Calculated properties

a-SiO2 (4.1 OH/nm²), butanethiol adsorbed, 1.45 nm² cell, gas at 10 Pa; transition-state theory on HSE06-D3(BJ)//r²SCAN+rVV10 (remark: not checked against measurements; one patch of a glass that a learned potential made; the slab has a lower form); log10 θeq of the intact molecule at 250 °C, neglecting reactions: -4.3